Computed values

DFT-r2SCAN predicts that a S dopant on an O site paired with the Li interstitial (S$_{\mathrm{O}}$–Li$_{\mathrm{i}}$) in baddeleyite-type hafnium(IV) oxide (remark: some electrons of S_O–Li_i(0) may be the host's own; a level of S_O–Li_i may be missing) has an E$_{bind}$ (positive = bound) for S$_{\mathrm{O}}$[0] + Li$_{\mathrm{i}}$[0] -> (S$_{\mathrm{O}}$–Li$_{\mathrm{i}}$)[0] of 0.23 eV.